Calculated properties

crystal; space group; case; theory; total net spin on boron atoms [electrons]; total net spin on nitrogen atoms [electrons]; total net spin on oxygen atoms [electrons]
h-boron nitride; P6_3/mmc, hexagonal; O–vacancy defect pair (O_N–V_B), q=0, S=1, approx. C2v, expt. lattice; DD-PBE0 on HSE06 geometries; 0.04; 1.93; 0.04